Simulation summary

We ran HSE on argentic nitrate (P21/c, no. 14) and found that its computed single-layer band gap is 1.81 eV.